Simulation summary

## S segregated at the Σ9 (114)[1-10] symmetric tilt grain boundary in fcc Rh, substituting for Rh 0.8 Å from the boundary plane, one solute atom per 1.23 nm²
r2SCAN results
remark: this method missed its lab check
segregation energy from a substitutional site in bulk Rh (negative if bound): -1.01 eV